Simulation summary

GGA-PBE predicts that a nanosheet of S2W has an ionization energy of 5.69 eV.
rSCAN predicts that a nanosheet of In3SSe2 (+1.5% biaxial strain in its plane) (remark: doubtful) has an ionization energy of 6.34 eV.
GGA-PBE gives a nanosheet of CdGeI6 (-0.8% biaxial strain in its plane) an ionization energy of 5.90 eV.
r²SCAN predicts that a sheet of CrGeTe3 (-2.4% biaxial strain in its plane) has an ionization energy of 4.67 eV.
rSCAN gives a nanosheet of STe3V2 (remark: doubtful: the result may have an error that comes from the set-up or the analysis) an ionization energy of 4.79 eV.
PBE0@PBE gives a nanosheet of AlAuSe2 (remark: doubtful) an ionization energy of 6.08 eV.
PW91 gives a sheet of GeSSe (remark: doubtful) an ionization energy of 6.11 eV.
GGA-PBEsol predicts that a nanosheet of Hf2SSe3 (+3% biaxial strain in its plane) has an ionization energy of 6.04 eV.